First-principles data

Crystal, Symmetry, Case, Functional, Remark, Result
B6P3AsSb2, Cm, -, r2SCAN, -, a-axis lattice constant 11.25 Å; b-axis lattice constant 3.400 Å; c lattice constant 9.675 Å
BaSrO4, Cmmm, -, PBEsol, -, "E_mix (ref. BaO2 and SrO2, both I4/mmm) 28.52 meV/atom"
Mg2Cd3S5(11-20) slab, R-3m, 5.6 Å thin film, SevenNet-l3i5 (machine-learned potential), -, E_surf 0.74 J m-2
Hf4Mn(110) slab, I4/m, 10.9 Å thin film, LDA, -, calculated energy band gap 0.00 eV
WPt3(100) slab, Pmmn, 4.5 Å thin film, PBEsol, -, density of electronic states g(E) within roughly 0.2 eV on either side of the Fermi level 0.833 states/eV per atom
YScN2(001) slab, I4_1/amd, 9.3 Å thin film, PBEsol, -, E_surf 1.17 J m-2
BaCaZnIn, F-43m, "neutral Ba_Ca center, relative to the pure elements, supercell of 32 atoms", SOGGA, doubtful: it includes the strain energy of another functional's geometry, defect formation enthalpy ΔH_f 0.01 eV
BaSb2B2O7, R32, "Ge_Sb center, 1 out of 8", HSE06, -, calculated highest occupied to lowest unoccupied eigenvalue gap 2.002 eV; total spin magnetic moment of the cell 1 μB; maximum atom-resolved spin moment 0.122 μB
Heusler MnCo2Si, Fm-3m, "Ge substituting for Co, 1 in 16", PBEsol+DMFT, -, maximum PM-phase persistent d-shell moment 3.305 μB; max. instantaneous d moment 3.504 μB
AsSe, Fm-3m, -, HSE06, -, density of electronic states g(E) within roughly 0.4 eV on either side of the Fermi level 0.491 states/eV per atom
IrCo(0001) slab, R-3m, 8.3 Å thin film, LDA, -, net magnetization 1.02 Bohr magnetons per atom
Zr8C4N3O, R-3m, "neutral V_Zr center (next to 3 C and 3 N), relative to the pure elements, supercell of 32 atoms", PET-OMAD-S (machine-learned potential), -, defect formation enthalpy ΔH_f 6.33 eV
Ba5Ta4O15, P-3m1, "Cs substituting for Ba (site 1 of 3), 1 in 5", EV93, "doubtful: the moment doesn't fit the electron count, so bands are partly filled on this k-mesh", total spin magnetic moment of the cell 0.579 μB; maximum atom-resolved spin moment 0.067 μB
ZrNi2Si2, I4/mmm, -, vdW-DF, -, density of electronic states g(E) within roughly 0.4 eV on either side of the Fermi level 0.603 states/eV per atom
Ba3ScBi2O9, P-3m1, "neutral Sc-on-Ba antisite (site 2 of 2), 30-atom cell, from the pure elements", r2SCAN, -, defect formation enthalpy ΔH_f 0.80 eV
MnPd2Ga, P4/mmm, "neutral Pd-on-Ga antisite, 32-atom cell", HSE06, -, density of electronic states g(E) within roughly 0.4 eV on either side of the Fermi level 0.254 states/eV per atom; spin polarization P close to the Fermi level -11.30 %; total spin magnetic moment of the cell 38.08 μB; maximum atom-resolved spin moment 4.440 μB